[SevenNet-0 (machine-learned potential)] lanthanum yttriate (LaYO3) in C2/m, (010) face, film thickness 7.6 Å: surface formation energy = 1.00 J m⁻²
[DFT-PBEsol] zinc-blende SiGe in F-43m: lattice constant a = 5.540 angstrom, ρ_calc = 3.934 g/cm^3, average distance from each atom to its closest neighbor = 2.399 angstrom, average bond length from Si to its 4 closest atoms = 2.399 angstrom
[DFT (r2SCAN)] alpha-quartz silicon dioxide in P3_121, neutral oxygen self-interstitial, 27-site supercell, μ_O at the O-rich limit (remark: doubtful: it includes the strain energy of another functional's geometry): energy of formation = 2.19 eV
[DFT-PBEsol] GeSi3 in Cmcm, (110) surface, 12.7 Å film, hydrogen-capped: ionisation energy = 4.63 eV
[HSE06@PBE] lead(II) sulfite (PbSO3) in P2_1/m, (010) face, film thickness 5.3 Å: ionisation energy = 6.95 eV
[PBE+D3(BJ)] 2H delafossite copper(I) gallium oxide (11-20), film thickness 4.5 Å (remark: doubtful: it includes the strain energy of another functional's geometry): surface formation energy = 1.31 J m⁻²
[DFT-PBE] YSc2InN4 in Pmm2, neutral N interstitial, 32-atom cell: net spin magnetic moment per cell = 1 μ_B, maximum spin magnetic moment on a single atom = 0.196 μ_B
[DFT-PBEsol] Zn2MgO3 (11-20) in P3m1, film thickness 4.8 Å: ionisation energy = 5.70 eV
[DFT-PBEsol] δ-Ni3Ta (001), film thickness 13.5 Å: surface formation energy = 2.87 J m⁻²
[HSE06@PBE] pyrite-type CdS2 (001) in Pa-3, film thickness 15.7 Å (remark: doubtful: the k-points may have missed a band edge, or a crossing of bands): E_vac − E_CBM = 3.27 eV
[DFT-PBE] ordered Hf0.6Zr0.4N in C2/m, neutral vacancy on the hafnium sublattice (site 2 of 2), supercell of 30 atoms: near-Fermi-level density of states (DOS, window half-width ≈ 0.4 eV) = 0.237 states/eV per atom
[DFT-PBE] Ga4P2AsSb (11-20) in R3m, film thickness 4.1 Å: ionisation energy = 5.29 eV
[DFT-PBEsol] Ni2SrGe2 (100) in I4/mmm, film thickness 6.2 Å: surface formation energy = 1.18 J m⁻²
[DFT-PBEsol] Sc3Y2N5 in C2/m: shortest interatomic distance = 2.240 angstrom
[PET-MAD-S 1.6 (machine-learned potential)] cerussite (lead(II) carbonate), (001) face, film thickness 8.6 Å: surface formation energy = 0.34 J m⁻²
[PW91] NiPdGe (001) in P4/nmm, film thickness 18.6 Å: near-Fermi-level density of states (DOS, window half-width ≈ 0.2 eV) = 0.172 states/eV per atom
[PBE+D3(BJ)] KSbO3 in R-3, (11-20) surface, 8.2 Å film: E_vac − E_CBM = 3.97 eV
[DFT-PBE] Mn2LaGe2 (101) in I4/mmm, film thickness 7.5 Å: magnetic moment = 1.00 Bohr magnetons per atom
[DFT-PBEsol] 2H-AgCoO2 in P63/mmc: V/N = 10.7 Å³/atom
[DFT (r2SCAN)] BiSbSe3 (100) in Pnma, film thickness 17.4 Å: E_vac − E_CBM = 4.35 eV
[DFT-PBE] VWN2 (10-10) in P-3m1, film thickness 9.7 Å: work function Φ = 4.38 eV
[PBE+D4] β-GaSe in P63/mmc, sheet, 4 layers: E_vac − E_CBM = 4.20 eV; vs measured: GaSe (phase not stated): electron affinity 3.35 eV
[hybrid DFT (HSE06)] B1 rubidium fluoride (001), film thickness 5.7 Å: calculated minimum direct energy gap = 6.397 eV; vs measured: bulk RbF (Fm-3m): band gap 10.4 eV
[DFT-PBEsol] magnesia (MgO), neutral hydrogen at an interstitial site, 32-site supercell, μ_O at the O-rich limit: energy of formation = 3.68 eV